First-principles data

* carbon adsorbed on Cu(111) at a coverage of 0.25 monolayer: RPBE (remark: the added element's arrangement is assumed) work function 5.5 eV